Computed values

4-layer stack of GaS in AbbA CaaC BccB CbbC stacking, anion positions in capital letters, lowest atomic plane first by r2SCAN+rVV10 (remark: not checked against measurements) → fraction of the CBM state localized on layer 1 from the bottom 10 %, fraction of the CBM state localized on layer 2 from the bottom 28 %, fraction of the CBM state localized on layer 3 from the bottom 44 %, fraction of the CBM state localized on layer 4 from the bottom 18 %